According to CCSD(T)//ωB97X-D3(BJ), gaseous FeH2(CO)2 (name: dicarbonyldihydridoiron) (remark: not checked against measurements) has a vertical ionization energy of 9.02 eV, an adiabatic ionization energy (the cation is rearranged) of 6.87 eV, an adiabatic electron affinity of 1.80 eV and an anion vertical detachment energy of 2.39 eV.
According to LAK on r²SCAN geometries, InGaZnO4 (R3m) with F on 1.56% of the O sites (7.7×10²⁰ cm⁻³) (crystal with Ga and Zn in separate layers, periodic array of neutral dopants, site beside 1 Ga and 3 Zn, at the undoped r2SCAN lattice, site symmetry 3m, no spin-orbit coupling) (remark: not checked against measurements; another form is close in energy, and other methods may prefer it) has a dopant scattering potential for electrons (rms matrix element times cell volume, between states 0.60 Å⁻¹ apart and 1.09 eV from the band edge) of 19 eV Å³.